formula, case, theory, remark, result
the reaction BCl2* → BCl* + Cl* on Ru(0001), -, harmonic transition-state theory on RPBE//rev-vdW-DF2, -, "log10 of the forward rate constant in s⁻¹ (200 °C) 11.7; log10 of the forward rate constant in s⁻¹ (300 °C) 11.8; log10 of the forward rate constant in s⁻¹ (400 °C) 11.9; log10 of the backward rate constant in s⁻¹ (300 °C, per site at unit coverages) 1.9"
"loss of one H atom from adsorbed Mo(CH2CHCHCH2)3 to the Mo(110) surface, leaving Mo(CH2CHCHCH2)2(CH2CHCHCH)* and H*", -, harmonic transition-state theory on rev-vdW-DF2, "this method missed its lab check on barriers; the barrier may be far too high, as the path may not begin at the reactant's lowest pose", "log10 of the forward rate constant in s⁻¹ (200 °C) -27.9; log10 of the forward rate constant in s⁻¹ (300 °C) -20.8; log10 of the forward rate constant in s⁻¹ (400 °C) -15.7; log10 of the backward rate constant in s⁻¹ (300 °C, per site at unit coverages) -32.0; log10 of the reaction probability per collision from the gas (300 °C) 0.0"
surface step BH3* + Cl* → BH2* + HCl* on the (111) face of nickel, -, harmonic transition-state theory on RPBE//rev-vdW-DF2, "probably too high; only an estimate, as no saddle converged", "log10 of the forward rate constant in s⁻¹ (200 °C, per site at unit coverages) 1.3; log10 of the forward rate constant in s⁻¹ (300 °C, per site at unit coverages) 4.0; log10 of the forward rate constant in s⁻¹ (400 °C, per site at unit coverages) 5.9; log10 of the backward rate constant in s⁻¹ (300 °C, per site at unit coverages) 12.6"
reaction SiOCH(CH2N(CH3)2)(CH3)* → dmap* + Si* on Ni/Si-terminated NiSi(111), dmap: 1-dimethylamino-2-propoxide, harmonic transition-state theory on RPBE//rev-vdW-DF2, "a lower path, on which other bonds change too, may exist; a much lower path may exist", "log10 of the forward rate constant in s⁻¹ (200 °C) -1.9; log10 of the forward rate constant in s⁻¹ (300 °C) 0.7; log10 of the forward rate constant in s⁻¹ (400 °C) 2.5; log10 of the backward rate constant in s⁻¹ (300 °C, per site at unit coverages) -1.0"
the reaction H2* → 2 H* on Rh(111) precovered with 11.9 O per nm², 1.01 nm² cell, harmonic transition-state theory on optB88-vdW//rev-vdW-DF2, the same calculation in rev-vdW-DF2 missed its lab check on clean surfaces' barriers, "log10 of the forward rate constant in s⁻¹ (200 °C) 10.8; log10 of the forward rate constant in s⁻¹ (300 °C) 11.1; log10 of the forward rate constant in s⁻¹ (400 °C) 11.4; log10 of the backward rate constant in s⁻¹ (300 °C, per site at unit coverages) 11.1; log10 of the reaction probability per collision from the gas (300 °C, if the layer doesn't block it) -3.2"
H transfer from HCOOH* to Me-amd* to form HMe-amd* and HCOO* on Ir(111), "HMe-amd: N,N'-dimethylacetamidine, Me-amd: N,N'-dimethylacetamidinate", harmonic transition-state theory on RPBE//rev-vdW-DF2, -, "log10 of the forward rate constant in s⁻¹ (200 °C, per site at unit coverages) 6.2; log10 of the forward rate constant in s⁻¹ (300 °C, per site at unit coverages) 7.2; log10 of the forward rate constant in s⁻¹ (400 °C, per site at unit coverages) 8.0; log10 of the backward rate constant in s⁻¹ (300 °C, per site at unit coverages) 10.1"
the reaction AlFI2* → AlI2* + F* on Al-terminated γ-TiAl(110), -, harmonic transition-state theory on RPBE//rev-vdW-DF2, -, "log10 of the forward rate constant in s⁻¹ (200 °C) 8.1; log10 of the forward rate constant in s⁻¹ (300 °C) 9.0; log10 of the forward rate constant in s⁻¹ (400 °C) 9.6; log10 of the backward rate constant in s⁻¹ (300 °C, per site at unit coverages) 11.4; log10 of the reaction probability per collision from the gas (300 °C) 0.0"
the reaction SiH2OH* → SiHOH* + H* on Si-terminated tetragonal WSi2(112), -, harmonic transition-state theory on r2SCAN+rVV10//rev-vdW-DF2, the same calculation in rev-vdW-DF2 missed its lab check on barriers, "log10 of the forward rate constant in s⁻¹ (200 °C) 5.0; log10 of the forward rate constant in s⁻¹ (300 °C) 6.4; log10 of the forward rate constant in s⁻¹ (400 °C) 7.5; log10 of the backward rate constant in s⁻¹ (300 °C, per site at unit coverages) 3.2"
reaction IrCl(CO)3* + AlI2* → Ir(CO)3* + AlClI2* on the Al/Ir-terminated IrAl(110) surface, -, harmonic transition-state theory on optB88-vdW//rev-vdW-DF2, "the same calculation in rev-vdW-DF2 missed its lab check on barriers; only an estimate, as no saddle converged", "log10 of the forward rate constant in s⁻¹ (200 °C, per site at unit coverages) 13.0; log10 of the forward rate constant in s⁻¹ (300 °C, per site at unit coverages) 13.1; log10 of the forward rate constant in s⁻¹ (400 °C, per site at unit coverages) 13.1; log10 of the backward rate constant in s⁻¹ (300 °C, per site at unit coverages) -0.1"
the reaction Al(CH3CH(CH2)CH3)Br* → AlBr* + CH3CH(CH2)CH3* on Al/Sc-terminated Al3Sc(111), -, harmonic transition-state theory on RPBE//rev-vdW-DF2, -, "log10 of the forward rate constant in s⁻¹ (200 °C) 0.5; log10 of the forward rate constant in s⁻¹ (300 °C) 2.6; log10 of the forward rate constant in s⁻¹ (400 °C) 4.1; log10 of the backward rate constant in s⁻¹ (300 °C, per site at unit coverages) 5.9"
elementary step CH2CCHCCH* + * → CH2CCH* + CHC* on Al-terminated RuAl(100), -, harmonic transition-state theory on optB88-vdW//rev-vdW-DF2, the same calculation in rev-vdW-DF2 missed its lab check on barriers, "log10 of the forward rate constant in s⁻¹ (200 °C) 1.6; log10 of the forward rate constant in s⁻¹ (300 °C) 3.7; log10 of the forward rate constant in s⁻¹ (400 °C) 5.2; log10 of the backward rate constant in s⁻¹ (300 °C, per site at unit coverages) 6.4; log10 of the reaction probability per collision from the gas (300 °C) 0.0"